First-principles data

Task: estimate the LDA result for a neutral Mg vacancy defect in tetragonal LiMgBN2 (I-4m2) (45-atom cell, from the pure elements) (remark: doubtful: it includes the strain energy of another functional's geometry).
Answer: formation energy 7.0 eV

Q: What does HSE06 give for the (101) surface of BaMn2Bi2 (I4/mmm) (4.3 Å film) (remark: not the ground state)?
A: The calculated energy gap is 0.0 eV.

Q: What does HSE06 give for triclinic In5GaAl3As9 (P1) (close pair)?
A: The a is 9.350 angstrom, the b is 11.06 angstrom, the lattice constant c is 11.07 angstrom and the minimum Ga–Ga separation is 4.073 angstrom.

Q: What does PET-OMat-S (machine-learned potential) give for tetragonal VRuCoGa (P4mm) (remark: without LO-TO splitting)?
A: The highest-frequency Γ mode without LO–TO splitting is 294 cm^-1.